Computed values

Calculations on Ca2MgPAs in #36 with LDA yield a ΔH_f of -1.13 eV per atom.